Computed values

Task: estimate the HSE06 result for an nitrogen vacancy in a stack of a-HfO2 between two TiN(001) electrodes (outermost electrode layer at interface 1, site coordinated by 5 Ti, 8.6×10¹³ cm⁻²) (remark: one site in one model; not checked against measurements).
Answer: ΔEf at the gate-electrode Fermi level, N2 molecules as reference 2.46 eV